AgCd2InSe4 (space group I-42m) was studied in HSE06 hybrid DFT, where its calculated width of the largest electronic gap close to E$_F$ equals 1.181 eV and its calculated highest occupied to lowest unoccupied eigenvalue gap equals 1.181 eV. A neutral Ga vacancy (site 2 of 2) in CdGa4O7 (space group C2/c) (24-atom cell) was studied in DFT-LDA (remark: doubtful), where its calculated width of the largest electronic gap close to E$_F$ equals 1.700 eV. Within r²SCAN+SOC, the (110) surface of HfNb2Mo (space group P4/mmm) (4.6 Å film) is found to have a surface energy γ of 2.2 J/m2. the RuRh$_4$Al$_5$(101) surface (space group P4/mmm) (5.8 Å slab) was studied in DFT (PBEsol), where its surface energy γ equals 2.9 J/m2. Sn$_2$Ge$_3$Se$_4$Te (space group Cm) was studied in DFT (PBEsol), where its calculated energy gap equals 0.2 eV. the CsTeSe$_3$(001) surface (space group P2$_1$/c) (19.6 Å slab) was studied in HSE06 hybrid DFT, where its calculated energy gap equals 1.4 eV. Neutral interstitial O (O$_\text{i}$) in lacunar spinel Nb$_4$GaS$_8$ (simulation box of 26 atoms) was studied in DFT (PBEsol), where its maximum host-atom displacement Δr$_{max}$ equals 0.705 angstrom. CoInAgCu$_2$ (space group Cmcm) was studied in r2SCAN meta-GGA, where its net magnetization equals 0.4 μB per atom.